First-principles data

XeF2 on the bare GaN(10-10) surface, coverage 1.01 × 10¹⁴ cm⁻², molecular state
functional: r2SCAN+rVV10
remark: at best metastable, as a reacted form is lower in r2SCAN+rVV10
shortest bond from adsorbate F to surface Ga: 1.95 Å
largest change in Xe-F bond length on adsorption: 0.215 Å